Calculations on Ta5Mo (#12) with HSE06 hybrid DFT yield an average DOS within approximately ±0.2 eV of the Fermi level of 0.902 states/eV per atom.
Calculations on a freestanding sheet of ScCl (#166) (layer count 1) with vdW-DF-C09 yield an average DOS within approximately ±0.2 eV of the Fermi level of 1.797 states/eV per atom.
With r2SCAN meta-GGA, we obtain for the (100) surface of RuCo4Ni2 (I4mm) (6.3 Å film) (remark: doubtful: the cells may differ in a second way, such as a distortion that only some of them made, so their differences needn't come from the stated change) an average DOS within approximately ±0.2 eV of the Fermi level of 1.008 states/eV per atom, a spin polarization ratio near the Fermi energy of -52.49 % and a maximum spin magnetic moment on a single atom of 2.126 μ_B.
With DFT-LDA, we obtain for a thin film exposing the (10-11) face of Co2PdNi2 (ca. 9 Å thick, in the ordered crystal's own setting, outermost Pd sites occupied by Pt) an average DOS within approximately ±0.2 eV of the Fermi level of 1.383 states/eV per atom, a spin polarization ratio near the Fermi energy of -62.67 % and a maximum spin magnetic moment on a single atom of 1.829 μ_B.